Ag5In (R3m), Mg substituting for In, 1 in 4; HSE06 (remark: doubtful); substitution energy E<sub>sub</sub>: -0.6 eV
BeZn<sub>2</sub>STe<sub>2</sub>(10-10) surface (P6<sub>3</sub>mc, #186), 6.9 Å thick layer; HSE12+SOC; E<sub>vac</sub> − E<sub>VBM</sub>: 5.7 eV
In<sub>2</sub>AsSb (Pmc2<sub>1</sub>, #26), neutral V<sub>Sb</sub> center, 32-atom cell, chemical potentials of the pure elements; HSE06 (remark: doubtful: it includes the strain energy of another functional's geometry); ΔE<sub>f</sub>: 2.6 eV
In<sub>3</sub>GaAl<sub>2</sub>N<sub>6</sub> (indium gallium aluminum nitride) (C2, #5), (100) facet, 14.9 Å thick layer; PBEsol; E<sub>vac</sub> − E<sub>VBM</sub>: 5.3 eV
Bi2Te3-type In<sub>2</sub>Te<sub>3</sub>, I<sub>Te</sub> center (6-fold site), site fraction 1/21; r2SCAN (remark: doubtful: the result may owe much to the strain of another method's geometry); electronic density of states near the Fermi level (within about 0.4 eV): 0.163 states/eV per atom
BaMg<sub>2</sub>LaCo intermetallic (P4/mmm, #123), neutral V<sub>La</sub> center, 30-atom cell, chemical potentials of the pure elements; PBEsol; ΔE<sub>f</sub>: 1.9 eV
TiV<sub>2</sub>Mn intermetallic (Immm, #71); mBEEF; atomic volume: 13 Å3/atom
CsAgCl2 (P4/nmm), (100) surface, 9.9 Å film; HSEsol; calculated E<sub>g</sub> (direct): 4.010 eV
Sc2Zn2Sn (C2/m); OFR2; electronic density of states near the Fermi level (within about 0.4 eV): 0.694 states/eV per atom
Ga<sub>4</sub>Se<sub>3</sub>S (Cm, #8), two-dimensional crystal, 1 layer thick; r²SCAN+D4 (remark: doubtful); hole effective mass (harmonic mean over directions): 3.055 mₑ
CsBrF (I4/mmm, #139); SevenNet-l3i5 (machine-learned potential); elastic stiffness c44: 3.87 GPa; ν (Hill average): 0.310; polycrystalline P-wave velocity: 2.307 km s⁻¹; aggregate shear-wave velocity V<sub>S</sub>: 1.211 km s⁻¹; Debye temperature from elastic wave velocities: 125.7 K
Hf4GeC2Bi (P-6m2), (11-20) surface, 8.3 Å film; HSE06 (remark: doubtful: it includes the strain energy of another functional's geometry); surface energy γ: 1.9 J m⁻²